First-principles data

Compound, Space group, Functional, HSE06 energy gap without minus with spin-orbit interaction [eV]
triclinic La4Be5B11O27F, P1, HSE06 with spin-orbit coupling, 0.00